Simulation summary

At the r2SCAN level, a neutral Co vacancy in Fe2CoGe (F-43m) (Co-rich) shows a defect formation energy of 1.0 eV.
At the r2SCAN level, a neutral Se vacancy in Al5P3Se3 (Pmm2) (site 1b at 0 0.5 0.25, Se-rich) shows a defect formation energy of 2.8 eV.
According to r2SCAN, a neutral Si vacancy defect (Vac_Si) in Al₂Fe₃Si₃ (P1̄, triclinic) (site 2i at 0.28 0.04 0.53, Si-rich) has a defect formation energy of 1.6 eV.
At the r²SCAN+U level, a neutral Fe vacancy defect (Vac_Fe) in HfFeF₆ (Immm, orthorhombic) (Fe-rich) shows a defect formation energy of 3.7 eV.
According to r2SCAN, a neutral Al vacancy defect (Vac_Al) in Al₃GaO₆ (R3̄, rhombohedral) (site 6c at 0 0 0.43, Al-rich) has a defect formation energy of 12.8 eV.
At the r2SCAN level, a neutral Al vacancy defect (Vac_Al) in AlCoSi (P2₁/m, monoclinic) (Al-rich) shows a defect formation energy of 2.0 eV.
According to r2SCAN, a neutral O vacancy defect (Vac_O) in Nb₄BaO₆ (P4/mmm, tetragonal) (site 1c at 0.5 0.5 0, O-rich) has a defect formation energy of 5.7 eV.
At the r2SCAN level, a neutral O vacancy defect (Vac_O) in scheelite WSrO₄ (O-rich) shows a defect formation energy of 5.7 eV.
At the r2SCAN level, a neutral Ba vacancy in BaPt2 (Fd-3m) (Ba-rich) shows a defect formation energy of 1.8 eV.
At the r2SCAN level, a neutral O vacancy defect (Vac_O) in Zr₄Sr₄O₁₁ (Pm, monoclinic) (site 1a at 0.57 0 0.95, O-rich) shows a defect formation energy of 6.5 eV.
According to r2SCAN, a neutral Al vacancy in Ti3AlN (Pm-3m) (Al-rich) has a defect formation energy of 2.7 eV.
At the r²SCAN+rVV10 level, a neutral S vacancy defect (Vac_S) in Bi₃O₂S₃ (I4/mmm, tetragonal) (site 4e at 0 0 0.48, S-rich) shows a defect formation energy of 0.7 eV.
At the r2SCAN level, a neutral In vacancy defect (Vac_In) in Ti₄InN₃ (P6₃/mmc, hexagonal) (In-rich) shows a defect formation energy of 1.9 eV.
At the r2SCAN level, a neutral S vacancy in Sc5AsS4 (Immm) (site 4j at 0.5 0 0.3, S-rich) shows a defect formation energy of 4.3 eV.
At the r2SCAN level, a neutral O vacancy defect (Vac_O) in α-GaPO₄ (site 6c at 0.09 0.68 0.27, O-rich) shows a defect formation energy of 4.2 eV.
According to r²SCAN+rVV10, a neutral O vacancy defect (Vac_O) in C₁₂H₁₁CdCl₂N₅O₃ (P1̄, triclinic) (site 2i at 0.09 0.29 0.13, O-rich) has a defect formation energy of 1.6 eV.
At the r²SCAN+U level, a neutral Co vacancy defect (Vac_Co) in Co₈Sr₈O₂₃ (I4mm, tetragonal) (site 4b at 0 0.5 0.25, Co-rich) shows a defect formation energy of 4.5 eV.
At the r2SCAN level, a neutral Se vacancy in YBO2Se (Cmc21) (Se-rich) shows a defect formation energy of 5.0 eV.
According to r2SCAN, a neutral Rh vacancy defect (Vac_Rh) in In₅RhLa₃ (P6̄2m, hexagonal) (Rh-rich) has a defect formation energy of 1.9 eV.
According to r2SCAN, a neutral Ca vacancy defect (Vac_Ca) in NiCaGe₂ (Cmcm, orthorhombic) (Ca-rich) has a defect formation energy of 3.5 eV.
According to r²SCAN+rVV10, a neutral P vacancy defect (Vac_P) in CaSr₂P₄ (Fdd2, orthorhombic) (site 16b at 0.08 0.5 0.49, P-rich) has a defect formation energy of 1.8 eV.
At the r2SCAN level, a neutral N vacancy in Zr2N2S (P-3m1) (N-rich) shows a defect formation energy of 2.8 eV.
At the r2SCAN level, a neutral Nb vacancy in Nb5Si3 (P63/mcm) (site 4d at 1/3 2/3 0, Nb-rich) shows a defect formation energy of 2.5 eV.
According to r2SCAN, a neutral Zn vacancy defect (Vac_Zn) in ZnBa₂O₃ (C2/c, monoclinic) (Zn-rich) has a defect formation energy of 5.3 eV.